Simulation summary

At the r2SCAN level, Ga$_{2}$AlAs$_{3}$ (P3m1, No. 156) (2 GPa) shows a relative volume variation of -2.506 %.

According to r2SCAN, ordered Mg$_{0.5}$Zn$_{0.5}$Se (P3m1, No. 156) (1.5 GPa) has a relative volume variation of -2.476 %.

At the r2SCAN level, silver lanthanum molybdate (I-4, No. 82) (5 GPa) shows a relative volume variation of -5.275 %.

At the r2SCAN level, FeCuN (P4/nmm) (at 8 GPa) shows a relative volume variation of -4.630 %.

According to r2SCAN, AlB3N4 (P-4m2) (at 3 GPa) has a relative volume variation of -0.894 %.

At the r2SCAN level, 8H-silicon carbide (P6$_{3}$mc, No. 186) (6 GPa) shows a relative volume variation of -2.479 %.

According to r2SCAN, Cs$_{2}$TeCl$_{4}$I$_{2}$ (I4/mmm, No. 139) (4.5 GPa) has a relative volume variation of -18.19 %.

According to r²SCAN+D3(BJ), tungstenite (tungsten disulphide) (P6$_{3}$/mmc, No. 194) (4 GPa) has a relative volume variation of -6.038 %.

At the r2SCAN level, In$_{4}$Al$_{4}$NAs$_{7}$ (R3m, No. 160) (1 GPa) shows a relative volume variation of -1.371 %.

At the r2SCAN level, MgCdSeTe (R3m) (at 4 GPa) shows a relative volume variation of -7.534 %.

According to r²SCAN+D3(BJ), ZrTe2 (R-3m) (at 1.5 GPa) has a relative volume variation of -5.095 %.

According to HSE06+D3, phosphorus (R-3m, No. 166) (2 GPa) has a relative volume variation of -21.59 %.

According to r2SCAN, NaSrInF6 (P312) (at 5 GPa) has a relative volume variation of -7.944 %.

According to r2SCAN, Nb$_{7}$Au (P4/mmm, No. 123) (16 GPa) has a relative volume variation of -7.287 %.

According to r²SCAN+rVV10, SnTiS$_{2}$Se$_{2}$ (P3m1, No. 156) (6 GPa) has a relative volume variation of -11.54 %.

According to r2SCAN, Sc$_{2}$MnAuC (P4/mmm, No. 123) (4 GPa) (remark: not the ground state) has a relative volume variation of -3.096 %.

At the r²SCAN+D3(BJ) level, ZrSSe (P3m1, No. 156) (1.5 GPa) shows a relative volume variation of -4.030 %.

At the r2SCAN level, CoPtSi4 (P4/mmm) (at 12 GPa) shows a relative volume variation of -5.759 %.

At the r2SCAN level, InAl$_{2}$N$_{3}$ (P-3m1, No. 164) (6 GPa) shows a relative volume variation of -2.345 %.

According to r2SCAN, molybdenum dinitride (P6$_{3}$/mmc, No. 194) (7.5 GPa) has a relative volume variation of -2.108 %.

According to r2SCAN, Na$_{2}$LaTlI$_{6}$ (R3, No. 146) (3 GPa) has a relative volume variation of -14.05 %.

At the r²SCAN+D3(BJ) level, HfSeTe (P3m1, No. 156) (6 GPa) shows a relative volume variation of -12.86 %.

According to r2SCAN, CdZn$_{2}$S$_{2}$Se (I-4m2, No. 119) (2 GPa) has a relative volume variation of -2.731 %.

According to HSE06, CuGa$_{3}$As$_{2}$Se$_{2}$ (P-4m2, No. 115) (4.5 GPa) has a relative volume variation of -5.587 %.

At the r2SCAN level, Al$_{2}$B$_{3}$N$_{5}$ (I-4m2, No. 119) (8 GPa) shows a relative volume variation of -2.550 %.

At the r2SCAN level, ordered In$_{0.25}$Al$_{0.75}$N (P3m1, No. 156) (16 GPa) shows a relative volume variation of -7.096 %.

At the r2SCAN level, CaMg2Bi2 (P-3m1) (at 0.5 GPa) shows a relative volume variation of -1.251 %.

At the r2SCAN level, ordered AlP$_{0.5}$As$_{0.5}$ (P-4m2, No. 115) (4 GPa) shows a relative volume variation of -4.279 %.

At the r2SCAN level, GaAlBAs$_{3}$ (P3m1, No. 156) (7.5 GPa) shows a relative volume variation of -7.271 %.

According to r2SCAN, MgHg$_{4}$STe$_{4}$ (I-4m2, No. 119) (3 GPa) has a relative volume variation of -5.966 %.

At the r2SCAN level, MgHg$_{3}$ZnTe$_{5}$ (R3m, No. 160) (4.5 GPa) shows a relative volume variation of -8.530 %.

According to r²SCAN+D3(BJ), In$_{3}$GaSe$_{2}$S$_{2}$ (R3m, No. 160) (1.5 GPa) has a relative volume variation of -4.509 %.